V10Au2Al6C5 (space group #166) / r2SCAN meta-GGA / V/N 12.4 Å³/atom
KLaCu2Sb2 (space group #164), (0001) surface plane / r2SCAN meta-GGA / electron work function 1.05 eV
CaTb2Mg2Ni3 (space group #8) / r2SCAN meta-GGA / formation energy -0.21 eV per atom
Li2HfTeO6 (space group #146) / r2SCAN meta-GGA / formation energy -2.33 eV per atom
uncomplexed titanium point defect in Y2O3 with μ(O) at −3.3 eV relative to its reference / HSE06 hybrid DFT / structural relaxation energy associated with the first electron 1.12 eV / optical ionization energy of the first trapped electron 3.07 eV / binding energy (BE) 0.000 eV
BeWO4 (space group #82) / rev-vdW-DF2 / formation energy -2.42 eV per atom
CsInZr2O6 (space group #12), (010) surface plane / r²SCAN+rVV10 / valence band maximum below the vacuum level 4.41 eV
LuInSe2 (space group R-3m) / r²SCAN+rVV10 / D_calc 6.91 g/cm^3 / energy above the convex hull of competing phases 38 meV atom⁻¹ / cohesive energy 4.59 eV per atom